{"compound": "TiPdSi2", "space_group": "Pmc21", "system": "neutral Si vacancy (next to 3 Pd, 2 Si and 4 Ti), 32-atom cell", "method": "DFT (r2SCAN)", "mean density of states in a window of roughly ±0.4 eV centred on EF [states/eV per atom]": 0.503}
{"compound": "Mo1 Re1 S2 Te2", "space_group": "No. 44", "system": "point defect As_{S} (next to 2 Mo and 1 Re), on 1 of 8 sublattice sites", "method": "vdW-DF2", "mean density of states in a window of roughly ±0.4 eV centred on EF [states/eV per atom]": 0.465}
{"compound": "Ge5 Sn1", "space_group": "No. 44", "system": "point defect As_{Ge} (next to 2 Ge and 2 Sn), +1.6% (100) biaxial strain ({110} of the parent cubic lattice), 4% As-doped", "method": "DFT (PBE)", "mean density of states in a window of roughly ±0.4 eV centred on EF [states/eV per atom]": 0.130}
{"compound": "brunogeierite (GeFe2O4)", "system": "point defect Cu_{Ge}, on 1 of 4 sublattice sites", "method": "DFT (PBE)", "mean density of states in a window of roughly ±0.4 eV centred on EF [states/eV per atom]": 0.543, "DOS spin polarization near EF [%]": -65.41, "total magnetic moment per cell [μ_B]": 34.92, "maximum site-projected spin moment [μ_B]": 3.522}
{"compound": "Si5C", "space_group": "P3m1", "system": "B substituting for C, 1 in 4", "method": "DFT (PBE)", "mean density of states in a window of roughly ±0.4 eV centred on EF [states/eV per atom]": 0.115}
{"compound": "Co3 Fe2 Ni3", "space_group": "No. 47", "system": "point defect Mn_{Ni} (site 3 of 3), 16.7% Mn-doped", "method": "DFT (PBE)", "mean density of states in a window of roughly ±0.4 eV centred on EF [states/eV per atom]": 0.974, "DOS spin polarization near EF [%]": -40.24, "total magnetic moment per cell [μ_B]": 26.33, "maximum site-projected spin moment [μ_B]": 2.920}
{"compound": "Co1 Ge1 Ti1", "space_group": "No. 189", "method": "DFT (PBEsol)", "mean density of states in a window of roughly ±0.4 eV centred on EF [states/eV per atom]": 0.782, "DOS spin polarization near EF [%]": 3.03, "maximum site-projected spin moment [μ_B]": 0.147}
{"compound": "TiZr2N3", "space_group": "P-3m1", "method": "DFT (PBE)", "mean density of states in a window of roughly ±0.4 eV centred on EF [states/eV per atom]": 0.362}
{"compound": "As1 P5 Ta3 V3", "space_group": "No. 8", "method": "DFT (PBE)", "mean density of states in a window of roughly ±0.4 eV centred on EF [states/eV per atom]": 0.328}
{"compound": "CoZrP2", "space_group": "P4/nmm", "system": "Hf substituting for Zr, 25% Hf", "method": "DFT (PBEsol)", "mean density of states in a window of roughly ±0.4 eV centred on EF [states/eV per atom]": 0.628}
{"compound": "Cu2Hf3Zr", "space_group": "Cm", "method": "DFT (PBEsol)", "mean density of states in a window of roughly ±0.4 eV centred on EF [states/eV per atom]": 0.947, "formation energy referenced to the C2/m phases of CuZr2 and CuHf2 [meV/atom]": 4.175}
{"compound": "MnCoNi6", "space_group": "P4/mmm", "system": "neutral Mn vacancy, 32-atom cell", "method": "DFT (PBE)", "mean density of states in a window of roughly ±0.4 eV centred on EF [states/eV per atom]": 1.203, "DOS spin polarization near EF [%]": -53.32, "total magnetic moment per cell [μ_B]": 33.11, "maximum site-projected spin moment [μ_B]": 3.329}